Crystal & Space group & Method & Result \\
\hline
Sc2ZnN & P63/mmc & DFT-r2SCAN & mean surface energy of the equilibrium shape 1.22 J/m²; share of the equilibrium shape on its main form of face 59 %; flatness of the equilibrium shape 1; elongation of the equilibrium shape 1.44; sphericity of the equilibrium shape 0.92; formation energy of a 5 nm particle -0.973 eV per atom \\
La$_{2}$IrO$_{6}$ & P2$_{1}$2$_{1}$2$_{1}$, no. 19 & DFT-r2SCAN & mean surface energy of the equilibrium shape 0.918 J/m²; flatness of the equilibrium shape 1.04; elongation of the equilibrium shape 1; sphericity of the equilibrium shape 0.95; formation energy of a 5 nm particle -2.353 eV per atom \\
alpha-titanium silicon carbide & - & DFT-PBEsol & mean surface energy of the equilibrium shape 2.55 J/m²; share of the equilibrium shape on its main form of face 48.2 %; flatness of the equilibrium shape 1; elongation of the equilibrium shape 1.31; sphericity of the equilibrium shape 0.93; formation energy of a 5 nm particle -0.675 eV per atom \\
Fe$_{8}$Co$_{2}$Si & R-3m, no. 166 & DFT-r2SCAN & mean surface energy of the equilibrium shape 2.55 J/m²; flatness of the equilibrium shape 1; elongation of the equilibrium shape 1; sphericity of the equilibrium shape 0.96; formation energy of a 5 nm particle 0.065 eV per atom \\
Y3SbTe2 & P-3m1 & r2SCAN+rVV10 & mean surface energy of the equilibrium shape 0.61 J/m²; share of the equilibrium shape on its main form of face 100 %; flatness of the equilibrium shape 1.002; elongation of the equilibrium shape 1; sphericity of the equilibrium shape 0.81; formation energy of a 5 nm particle -1.363 eV per atom \\
TaMo2B2 & Cmmm & DFT-r2SCAN & mean surface energy of the equilibrium shape 3.17 J/m²; share of the equilibrium shape on its main form of face 37 %; flatness of the equilibrium shape 1.02; elongation of the equilibrium shape 1.04; sphericity of the equilibrium shape 0.95; formation energy of a 5 nm particle -0.281 eV per atom \\
CuMnInSe$_{3}$ & C222$_{1}$, no. 20 & r2SCAN+rVV10 & mean surface energy of the equilibrium shape 0.60 J/m²; share of the equilibrium shape on its main form of face 35 %; flatness of the equilibrium shape 1.07; elongation of the equilibrium shape 1.05; sphericity of the equilibrium shape 0.91; formation energy of a 5 nm particle -0.537 eV per atom \\
ZrTaSi & Pnma, no. 62 & DFT-r2SCAN & mean surface energy of the equilibrium shape 2.40 J/m²; share of the equilibrium shape on its main form of face 25 %; flatness of the equilibrium shape 1.05; elongation of the equilibrium shape 1.02; sphericity of the equilibrium shape 0.96; formation energy of a 5 nm particle -0.445 eV per atom \\